DFT results

According to HSE06 hybrid DFT, La2CuN3 (Immm) (+2.4% biaxial strain in the (100) plane, other dimensions held) (remark: doubtful) has a spin polarisation near the Fermi level of -63.67 %. According to MS-PBEl, SbB₄N₅ (I-4) has a hole mass (harmonic mean over directions) of 1.228 m_e. At the PET-OMat-S (machine-learned potential) level, PtNiCu2Al6 (P3m1) (+1% biaxial strain in the (0001) plane) shows an energy relative to the unstrained cell of 2.293 meV/atom and a mean in-plane stress, positive in tension of 2.408 GPa. At the BEEF-vdW level, PbNiNa₂O₄ (P2/m) shows a magnetic moment of 0.25 μB per atom. At the MACE-MPA-0 (machine-learned potential) level, NbV₂CrN₄ (R3m) shows a lowest optical phonon at the zone centre (negative if imaginary) of 39.55 cm⁻¹. According to DFT (PBEsol), In₃LiCo₄ (P4/mmm) has a formation energy of 0.18 eV per atom. At the PBE+U level, V₃SrBa₂O₉ (P1) shows a magnetic moment of 0.20 μB per atom. At the DFT-LDA level, Co4AuSn5 (P4/mmm) (remark: doubtful: it includes the strain energy of another functional's geometry) shows a formation energy of 0.08 eV per atom.